First-principles data

Q: What does rev-vdW-DF2 give for *SiF$_4$ → *SiF$_3$ + *F over Mo(111) (remark: DFT didn't follow the whole path)?
A: The length of the breaking Si-F bond in the transition state is 1.61 Å, the TS imaginary mode frequency with a frozen slab (absolute value) is 91 1/cm, the Bader charge on the adsorbate in the transition state (net) is -0.29 e and the E$_{ZPE}$(TS) − E$_{ZPE}$(IS) is -0.03 eV.

Q: What does rev-vdW-DF2 give for SiFCH3(ads) → SiCH3(ads) + F(ads) on NiSi(111) with mixed Ni/Si termination?
A: The length of the breaking Si-F bond in the transition state is 2.01 Å, the TS imaginary mode frequency with a frozen slab (absolute value) is 117 1/cm, the Bader charge on the adsorbate in the transition state (net) is -0.52 e and the E$_{ZPE}$(TS) − E$_{ZPE}$(IS) is -0.02 eV.